First-principles data

[transition-state theory on r²SCAN+rVV10] OH-terminated amorphous HfO2 (6.7 OH nm⁻²), reaction O-H* + HfCl4 → O-HfCl3* + HCl at a full inhibitor layer of 1-hexyne (bound by BuCCH + OH* → C6H9* + H2O; 5.0 per nm²), less one molecule per cell,, surface cell area 1.19 nm², p = 10 Pa (remark: not checked against measurements; from a constrained structure, not a true saddle; one patch of a glass that a learned potential made; the true top may be higher; with estimated vibrations): Arrhenius activation energy of the reaction from the adsorbed state (250 °C) = 0.09 eV, log10 of the prefactor of the reaction from the adsorbed state in s⁻¹ (250 °C) = 11.4, log10 of the rate constant of the reaction from the adsorbed state in s⁻¹ (250 °C) = 10.5, log10 of the reaction probability per collision (250 °C) = -1.4
[transition-state theory on r²SCAN+rVV10] methyl-functionalized amorphous SiO2 (model of SiOCH) with 2.8 Si-CH3/nm² and 1.4 OH/nm², reaction O-H* + Ru(tmm)(CO)3 → O-Ru(CO)3(tmm·H)* (Ru(tmm)(CO)3 = tricarbonyl(trimethylenemethane)ruthenium) at a full inhibitor layer of (3-aminopropyl)triethoxysilane (bound by APTES + H* → SiC7H18NO2* + C2H6O; 0.7 per nm²), surface cell area 1.45 nm², p = 10 Pa (remark: not checked against measurements; one patch of a glass that a learned potential made; the slab may have a lower form; with estimated vibrations): Arrhenius activation energy of the reaction from the adsorbed state (250 °C) = 1.59 eV, log10 of the prefactor of the reaction from the adsorbed state in s⁻¹ (250 °C) = 13.1, log10 of the rate constant of the reaction from the adsorbed state in s⁻¹ (250 °C) = -2.2, log10 of the reverse rate constant in s⁻¹ (250 °C) = 3.4, log10 of the forward rate per site in s⁻¹, ignoring the reverse reaction (250 °C) = -10.4
[transition-state theory on optB88-vdW//r²SCAN+rVV10] bare TiN(100) slab, reaction Mo(CO)6 → Mo(CO)5* + CO* at a full inhibitor layer of thiophene (bound by thiophene → C4H3S* + ½ H2; 3.9 per nm²), less one molecule per cell,, surface cell area 1.78 nm², p = 10 Pa (remark: not checked against measurements; the inhibitors move aside, over an unknown barrier; with estimated vibrations): Arrhenius activation energy of the reaction from the adsorbed state (250 °C) = 1.08 eV, log10 of the rate constant of the reaction from the adsorbed state in s⁻¹ (250 °C) = 2.6, log10 of the forward rate per site in s⁻¹, ignoring the reverse reaction (250 °C) = -1.1
[transition-state theory on r²SCAN+rVV10] bare (111) face of copper, reaction [C6H5FN]* + HfCl4 → Cl* + [C6H5FN]HfCl3 at a full inhibitor layer of FC6H4NH2 (bound by FC6H4NH2 → C6H5NF* + ½ H2; 5.4 per nm²), less one molecule per cell,, surface cell area 1.48 nm², p = 10 Pa (remark: not checked against measurements; a lower path may exist; from a constrained structure, not a true saddle; the top may be a constrained point on the way into the layer; with estimated vibrations): Arrhenius activation energy of the reaction from the adsorbed state (250 °C) = 1.24 eV, log10 of the prefactor of the reaction from the adsorbed state in s⁻¹ (250 °C) = 13.5, log10 of the rate constant of the reaction from the adsorbed state in s⁻¹ (250 °C) = 1.6, log10 of the reaction probability per collision (250 °C) = -11.3